DFT results

Within GGA-PBEsol, the point defect H_i^× in cubic Na10Sn12Sr in I-43m, no. 217 (46-site supercell, all Δμ = 0 relative to the elemental phases) (remark: doubtful) is found to have a formation energy of 0.75 eV.

Within GGA-PBEsol, the point defect V_F^× (site 2 of 3) in orthorhombic BaF5ISn2 in Pmma, no. 51 (36-site supercell, all Δμ = 0 relative to the elemental phases) is found to have a formation energy of 4.99 eV.